First-principles data

periclase (magnesium monoxide) by r2SCAN+rVV10 (remark: doubtful: it includes the strain energy of another functional's geometry) → ΔEf -3.1 eV per atom [lab value: formation enthalpy -601.7 kJ/mol (NaCl type, 298 K)]
HfNbC2 (R-3m), (10-10) surface, 3.7 Å film by r²SCAN → work function 3.1 eV